BC8 Ge, under an applied pressure of 2.5 GPa by PBEsol (remark: doubtful: it includes the strain energy of another functional's geometry) => enthalpy with the R-3 phase taken as zero 7.200 meV per atom